Simulation summary

Compound; System; Method; Remark; Share of the named motion in the band [%]
OH-terminated α-cristobalite SiO2(101) with 4.9 single Si-OH groups per nm²; "band of the Hf-O stretch of O bonded to Hf and Si (mixed with the Si-O stretch of O bonded to Hf and Si; one mode per cell) at the reacting site after the step Hf-O-H* + SiH3(NiPr2) → Hf-O-SiH3* + HNiPr2 (earlier: HfCl4 binds at O-H and loses Cl as HCl, then H2O replaces the grafted group's Cl with OH, releasing HCl (three times)), cell covering 1.6 square nanometres"; r2SCAN+rVV10; "the product may have lower forms; less sure, as it couples to atoms that were held"; 54